First-principles data

Hf$_2$WIrO$_8$ [Cmmm] / vdW-DF-cx (remark: doubtful) / largest spin moment on one atom 0.139 μB
InVO$_4$-V, Re$_{In}$, sublattice concentration 1/4 / r2SCAN meta-GGA (remark: doubtful) / largest spin moment on one atom 1.185 μB
NiGaAlO4 [Imma] / DFT-LDA (remark: not the ground state) / largest spin moment on one atom 1.500 μB
SrAgCrTe$_3$ (001) surface [P2$_1$/m], 9.4 Å thick / r2SCAN+rVV10 / largest spin moment on one atom 3.556 μB
Cs2MoOF5, (100) film, about 10 Å thick ({110} on the underlying cubic axes) / HSE06 hybrid DFT / largest spin moment on one atom 0.549 μB
Eu$_2$H$_3$Cl [P-3m1] / optPBE-vdW / largest spin moment on one atom 6.628 μB
EuFCl (100) surface [P4/nmm], 6.0 Å thick / DFT (PBEsol) / largest spin moment on one atom 6.834 μB
PrTeCl [P4/nmm] / mBEEF / largest spin moment on one atom 2.046 μB